## In in Si(001) exposed to I at Δμ_I = −0.68 eV
LDA results
surface free energy: 0.882 J m⁻²
average of the surface stress: -0.0825 N/m
distance to the nearest phase transition: 0.48 eV
E_segr: -1.03 eV